First-principles data

| Compound | Space group | Case | Functional | Remark | Result |
|---|---|---|---|---|---|
| (100) SbSc₅Se₄ surface | Immm, No. 71 | 11.0 Å thick layer | DFT-LDA | - | workfunction 3.69 eV |
| Co₂Ni₂Pt | - | thin (10-11)-oriented layer, thickness ≈ 9 Å, indices referred to the ordered cell, Pd substituted for the outermost Co | HSE06 hybrid DFT | - | DOS within ~0.2 eV of EF 0.306 states/eV per atom; spin polarization near EF -9.16 %; largest on-site spin moment 2.195 μB |
| Au2Cu2Sn3Bi | P3m1 | (11-20) surface, 10.7 Å film | DFT-LDA | doubtful: it includes the strain energy of another functional's geometry | surface energy σ 1.00 J m-2 |
| (11-20) BaCaLi₂P₂ surface | P-3m1, No. 164 | 6.6 Å thick layer | HSE06 hybrid DFT | - | average nearest-neighbor distance 2.639 Å; distance between the top and bottom atomic planes of the slab 5.252 Å; minimum distance between any two atoms 2.412 Å |
| S₃Se₂Y₆ | C2/m, No. 12 | - | DFT (PBEsol) | - | DOS within ~0.4 eV of EF 0.589 states/eV per atom |
| Pd₅SeSn | P4/mmm, No. 123 | Pb dopant on a Sn site, on 1 of 4 sublattice sites | DFT-LDA | - | DOS within ~0.4 eV of EF 0.589 states/eV per atom |
| Mo₈TaW₃ | Immm, No. 71 | - | HSE06 hybrid DFT | - | calculated E_gap 0.00 eV |
| CdNaO₂Rb | - | thin (001)-oriented layer, thickness ≈ 7 Å, indices referred to the ordered cell, Cs substituted for the outermost Rb | HISS | - | valence band maximum below the vacuum level 4.64 eV |